First-principles data

Dy2AuAl6Si4 (R-3m)
functional: PBEsol+SOC
remark: not the ground state
density of states N(E) averaged over approximately EF ± 0.4 eV: 0.888 states/eV per atom
largest on-site spin moment: 4.457 μB
largest single-atom μ_orb (magnitude): 2.779 μB

CaMg5Ga2 (Immm), Ge substituting for Ga, 1 in 6
functional: r²SCAN
density of states N(E) averaged over approximately EF ± 0.4 eV: 0.341 states/eV per atom

Sc4BiTe3 (I4/mmm), Mn atom occupying a Bi lattice site, 1 out of 4
functional: HISS
density of states N(E) averaged over approximately EF ± 0.4 eV: 0.350 states/eV per atom

orthorhombic PtSi (Pnma), Pd substituting for Si, 1 in 16
functional: LDA
density of states N(E) averaged over approximately EF ± 0.4 eV: 0.228 states/eV per atom

Mn2Ni5Si (Pbam)
functional: BEEF-vdW
density of states N(E) averaged over approximately EF ± 0.4 eV: 0.557 states/eV per atom
spin polarization near EF: -14.73 %
largest on-site spin moment: 3.446 μB

LaIr3Ni2 (P6/mmm)
functional: r²SCAN
density of states N(E) averaged over approximately EF ± 0.4 eV: 0.855 states/eV per atom

PtAu2Zn (I-4m2), Ag atom occupying a Pt lattice site, 1 out of 8
functional: BEEF-vdW
density of states N(E) averaged over approximately EF ± 0.4 eV: 0.257 states/eV per atom

LaZnSi (P-6m2), Au substituting for Zn, 1 in 8
functional: LDA
density of states N(E) averaged over approximately EF ± 0.4 eV: 0.667 states/eV per atom

Zr3Nb2MoN6 (P-6m2), neutral N vacancy (site 2 of 3), 48-atom cell
functional: r²SCAN+SOC
density of states N(E) averaged over approximately EF ± 0.4 eV: 0.439 states/eV per atom

Th2Pd2In (P4/mbm), neutral In vacancy, 30-atom cell
functional: r²SCAN
density of states N(E) averaged over approximately EF ± 0.4 eV: 0.696 states/eV per atom

pyrite-type RuO2
functional: LDA
density of states N(E) averaged over approximately EF ± 0.4 eV: 0.549 states/eV per atom

ZrCoSi (Cmcm)
functional: r²SCAN
density of states N(E) averaged over approximately EF ± 0.4 eV: 0.531 states/eV per atom